Within r2SCAN meta-GGA, HfPdAu6 (C2/m, #12) is found to have an unscreened Drude plasma frequency ħω_p of 4.76 eV, a lowest principal unscreened plasma frequency of 4.31 eV, an opaque-surface solar absorptance α_sol of 41 %, a T_vis of a 10 nm film of 25 %, a hyperbolic bandwidth of 0.00 eV and an average imaginary part of the interband relative permittivity (800–2500 nm) of 38.